Simulation summary

[PBEsol on HSE06 geometries] wurtzite ZnO in P63mc, vanadium (V, which isn't a vacancy) on Zn's site, charge +1, spin 1, about C3v symmetry, nucleus: Zn with 4 O at 1.95 to 2.02 Å, 3.27 Å from the atom with the most spin, mean of 6 alike (remark: the isotropic part lacks core polarization): ⁶⁷Zn Fermi contact parameter a = 5.86 MHz, b(⁶⁷Zn) (hyperfine convention A∥ = a + 2b) = 0.18 MHz